With WC, we obtain for Fe3Ni4Pd (space group Cmmm) a mean density of states in a window of roughly ±0.4 eV centred on EF of 0.811 states/eV per atom, a degree of spin polarisation around EF of -51.37 % and a largest atomic spin magnetic moment of 2.823 Bohr magnetons.
With HSE06 hybrid DFT, we obtain for Ti2VCN2 (space group I4mm) a mean density of states in a window of roughly ±0.4 eV centred on EF of 0.358 states/eV per atom.
Calculations on Ag1 Al12 Cu1 (space group C2/m) with DFT (PBEsol) yield a mean density of states in a window of roughly ±0.4 eV centred on EF of 0.369 states/eV per atom and a formation energy referenced to the R-3m phases of AgAl6 and CuAl6 of 5.026 meV atom⁻¹.
With AM05, we obtain for Ni2 Ti3 Zr2 (space group C2/m) a mean density of states in a window of roughly ±0.4 eV centred on EF of 1.196 states/eV per atom.
Calculations on a neutral missing Pt atom (V_Pt) (next to 4 Ge, 4 Pt and 2 Si) in Ge3 Pd1 Pt7 Si5 (space group Pm) (calculated in a cell of 32 atoms) with r2SCAN meta-GGA yield a mean density of states in a window of roughly ±0.4 eV centred on EF of 0.242 states/eV per atom.
With r2SCAN meta-GGA, we obtain for V12SnGe3 (space group Pmmm) a mean density of states in a window of roughly ±0.4 eV centred on EF of 1.159 states/eV per atom.
Calculations on Sn2S3Te (space group Pm) with HSE06+D3(BJ) yield a mean density of states in a window of roughly ±0.4 eV centred on EF of 0.086 states/eV per atom.
Calculations on a Ga dopant on an Al site (Ga_Al) (site 4 of 4) in Ag2 Al9 Ti1 (space group P4/mmm) (with 2.78% gallium) with DFT-LDA yield a mean density of states in a window of roughly ±0.4 eV centred on EF of 0.409 states/eV per atom.
Calculations on L10 NiFe with r2SCAN+rVV10 yield a mean density of states in a window of roughly ±0.4 eV centred on EF of 0.628 states/eV per atom, a degree of spin polarisation around EF of -57.06 % and a largest atomic spin magnetic moment of 2.956 Bohr magnetons. Experimentally, Fe0.5Ni0.5 (alloy, Fm-3m) has an ordered moment of 2.54 μB (single crystal, for Fe, 300 K, disordered, neutron scattering).
Calculations on Ga2 Sc1 Zn4 (space group P2/m) with SOGGA yield a mean density of states in a window of roughly ±0.4 eV centred on EF of 0.312 states/eV per atom.
With DFT (PBEsol), we obtain for a Hf dopant on a Nb site (Hf_Nb) in C1 Nb2 Si1 (space group P6_3/mmc) (1 in every 16 substituted) a mean density of states in a window of roughly ±0.4 eV centred on EF of 0.389 states/eV per atom.
With EV93, we obtain for a neutral Si vacancy in TiCuGeSi (space group P4/nmm) (32-atom cell) a mean density of states in a window of roughly ±0.4 eV centred on EF of 0.483 states/eV per atom.
Calculations on Cu2 P3 Y2 (space group P-1) with AM05 yield a mean density of states in a window of roughly ±0.4 eV centred on EF of 0.160 states/eV per atom.
Calculations on a neutral Zn-on-Sc antisite (Zn_Sc) in Sc1 Zn2 Zr1 (space group Fm-3m) (calculated in a cell of 32 atoms) with DFT-LDA yield a mean density of states in a window of roughly ±0.4 eV centred on EF of 0.790 states/eV per atom.
Calculations on a neutral missing Nb atom (V_Nb) (site 4 of 4) in ordered Ta0.5Nb0.5As0.125P0.875 (space group Cm) (calculated in a cell of 32 atoms) with MS-PBEl yield a mean density of states in a window of roughly ±0.4 eV centred on EF of 0.365 states/eV per atom.
Calculations on a neutral Ir vacancy in IrSn4 (space group C2/m) (30-atom cell) with HSE06 hybrid DFT yield a mean density of states in a window of roughly ±0.4 eV centred on EF of 0.332 states/eV per atom.
Calculations on Lu substituting for Sc (site 2 of 2) in Sc8GeAs5 (space group I-4) (1 in 16) with TM yield a mean density of states in a window of roughly ±0.4 eV centred on EF of 0.855 states/eV per atom.
Calculations on a Zn dopant on an Ag site (Zn_Ag) in Ag2 S6 Te1 V3 (space group P-62m) (1 in every 6 substituted) with DFT-LDA yield a mean density of states in a window of roughly ±0.4 eV centred on EF of 0.363 states/eV per atom.
Calculations on the neutral N interstitial (N_i) in Pd3 S2 Tl2 (space group R-3m) (calculated in a cell of 28 atoms) with DFT (PBEsol) yield a mean density of states in a window of roughly ±0.4 eV centred on EF of 0.475 states/eV per atom.
Calculations on L12 TiPd3 with HSE06 hybrid DFT yield a mean density of states in a window of roughly ±0.4 eV centred on EF of 0.503 states/eV per atom.
With optPBE-vdW, we obtain for a neutral missing Ni atom (V_Ni) (site 4 of 4) in As1 Ga2 Ni9 (space group P4/mmm) (calculated in a cell of 48 atoms) a mean density of states in a window of roughly ±0.4 eV centred on EF of 0.927 states/eV per atom, a degree of spin polarisation around EF of -6.24 %, a M_tot per cell of 2.037 Bohr magnetons and a largest atomic spin magnetic moment of 0.115 Bohr magnetons.
With mTASK, we obtain for a Cd dopant on an In site (Cd_In) in In2 Pt1 (space group Fm-3m) (1 in every 16 substituted) a mean density of states in a window of roughly ±0.4 eV centred on EF of 0.364 states/eV per atom.
Calculations on CsCl-type LaIn with LDA (VWN) yield a mean density of states in a window of roughly ±0.4 eV centred on EF of 0.814 states/eV per atom.
With r2SCAN+D3(BJ)-ATM, we obtain for a B dopant on a C site (B_C) (next to 3 Ti and 3 V) in Al2 C3 Ti4 V1 (space group R-3m) (1 in every 12 substituted) a mean density of states in a window of roughly ±0.4 eV centred on EF of 0.363 states/eV per atom.
With SCAN, we obtain for a Na dopant on a Pt site (Na_Pt) in Cu3 Pt1 (space group Pm-3m) (with 25% sodium) a mean density of states in a window of roughly ±0.4 eV centred on EF of 0.340 states/eV per atom.
Calculations on a Mg dopant on a Zn site (Mg_Zn) (site 2 of 2) in Ga1 Hf2 Zn3 (space group Fmmm) (1 in every 18 substituted) with DFT (PBEsol) yield a mean density of states in a window of roughly ±0.4 eV centred on EF of 0.455 states/eV per atom.
With r2SCAN-L, we obtain for Hf3Zr9Mo3C14F (space group Cm) a mean density of states in a window of roughly ±0.4 eV centred on EF of 0.275 states/eV per atom.
Calculations on In1 Sc3 Zn2 (space group P4/mmm) with HSE06 hybrid DFT yield a mean density of states in a window of roughly ±0.4 eV centred on EF of 0.497 states/eV per atom.
Calculations on Au2 Lu2 Sn1 (space group P4_2/mnm) with DFT (PBEsol) yield a mean density of states in a window of roughly ±0.4 eV centred on EF of 0.397 states/eV per atom, an arithmetic mean of the Voigt and Reuss shear moduli of 45.99 GPa, a Young's modulus (Voigt–Reuss–Hill average) of 119.6 GPa, a stiffness matrix element C11 of 145.2 GPa, a stiffness matrix element C12 of 87.60 GPa and a stiffness matrix element C13 of 69.18 GPa.
With r2SCAN+rVV10, we obtain for S2 Se2 Ta1 W1 (space group R3m) a mean density of states in a window of roughly ±0.4 eV centred on EF of 0.344 states/eV per atom.
With rev-vdW-DF2, we obtain for Bi substituting for Hf (next to 3 N) in Hf3Zr3CN3 (space group Cm) (1 in 9) a mean density of states in a window of roughly ±0.4 eV centred on EF of 0.450 states/eV per atom.
Calculations on Ba1 Ge3 Zn1 (space group I4mm) with PBEsol+D3(BJ) yield a mean density of states in a window of roughly ±0.4 eV centred on EF of 0.327 states/eV per atom.